First-principles data

We ran hybrid DFT (HSE06) on a missing In atom in InGaZnO4 in P2/m (Ga and Zn ordered in rows, charge -2, spin 1/2, on the In site with 6 O at a mean 2.19 Å, about Cs symmetry, nucleus: Ga with 5 O at 1.87 to 2.17 Å, 4.8 Å from the atom with the most spin, mean of 2 alike) (remark: the isotropic part lacks core polarization) and found that its Fermi contact term for ⁶⁹Ga is -2.94 MHz and its axial hyperfine coupling constant b of ⁶⁹Ga (with A∥ = a + 2b) is 0.21 MHz.
We ran PBEsol on HSE06 geometries on Na on Ga's site in wurtzite GaN in P63mc (charge -1, spin 1/2, about Cs symmetry, nucleus: Ga with 4 N at 1.87 to 1.98 Å, 3.96 Å from the atom with the most spin, mean of 2 alike) (remark: the isotropic part lacks core polarization) and found that its Fermi contact term for ⁶⁹Ga is -13.3 MHz and its axial hyperfine coupling constant b of ⁶⁹Ga (with A∥ = a + 2b) is 0.15 MHz.